{"compound": "W₂SnMoS₆Se₂", "system": "two-dimensional crystal", "method": "WC", "remark": "doubtful: it includes the strain energy of another functional's geometry", "alloy formation energy referenced to the corresponding WMoS₃Se and WSnS₃Se sheets [meV atom⁻¹]": 125.3}